the gas-phase dissociative electron attachment e⁻ + AlMe3(NCMe) → AlMe2(NCMe) + CH3⁻, NCMe: acetonitrile by B2GP-PLYP-D3(BJ)//ωB97X-D3(BJ) (remark: not checked against measurements) -> thermochemical threshold energy at 0 K 3.18 eV
gas-phase dissociative ionization e⁻ + ZnMe(NiPr2) → Zn(NiPr2)⁺ + CH3 + 2 e⁻ by B2GP-PLYP-D3(BJ)//ωB97X-D3(BJ) (remark: not checked against measurements; a ground state's spin is unsure) -> thermochemical threshold energy at 0 K 10.15 eV
gas-phase DEA reaction TeO(OH) + e⁻ → Te(OH)⁻ + O by r²SCAN-D4//ωB97X-D3(BJ) (remark: not checked against measurements) -> thermochemical threshold energy at 0 K 2.31 eV
gas-phase dissociative electron attachment e⁻ + ZrMeCl2 → ZrCl2⁻ + CH3 by r²SCAN-D4//ωB97X-D3(BJ) (remark: not checked against measurements) -> thermochemical threshold energy at 0 K 1.65 eV
the gas-phase ion-pair formation e⁻ + SnCl3(NHMe) → SnCl3⁻ + NHMe⁺ (rearranged) + e⁻ by r²SCAN-D4//ωB97X-D3(BJ) (remark: not checked against measurements) -> thermochemical threshold energy at 0 K 4.66 eV
H⁻ formation from gaseous CH2NH2 by electron-induced ion-pair dissociation, leaving NH2CH⁺, parent molecule: aminomethyl radical by B2GP-PLYP-D3(BJ)//ωB97X-D3(BJ) (remark: not checked against measurements) -> thermochemical threshold energy at 0 K 10.72 eV
the gas-phase dissociative ionization e⁻ + InH(NMe2) → In(NMe2) + H⁺ + 2 e⁻ by B2GP-PLYP-D3(BJ)//ωB97X-D3(BJ) (remark: not checked against measurements) -> thermochemical threshold energy at 0 K 14.50 eV
reaction ZrCl(NH2)3(g) + e⁻ → ZrCl(NH2)2⁻(g) + NH2(g) by ωB97M-V//ωB97X-D3(BJ) (remark: not checked against measurements) -> thermochemical threshold energy at 0 K 3.79 eV